Simulation summary

compound & symmetry & functional & energy of mixing from Li2H2SeO5 and Li2H2SO5 in the P21 structure [meV/atom] \\
\hline
Li4H4SeSO10 & P1 & PBE+D3(BJ) & 0.834 \\